With PBE+D3(BJ), we obtain for a sheet of W2Se3Te [C2/m] (1 layer) a theoretical band gap of 1.5 eV.
Calculations on tetragonal Ni₂B [I4/mcm, #140] with DFT-PBE yield a DOS within ~0.4 eV of EF of 0.640 states/eV per atom.
With DFT-PBE, we obtain for a Bi dopant on a Cd site (Bi_Cd) (site 1 of 3) in trigonal ZnCdTe₂ [P3m1, #156] (site fraction 1/9) (remark: doubtful) a substitution energy E_sub of 2.0 eV.
With DFT-r2SCAN, we obtain for monoclinic Ti₂ZrMo₂N₅ [C2/m, #12] a DOS within ~0.4 eV of EF of 0.414 states/eV per atom.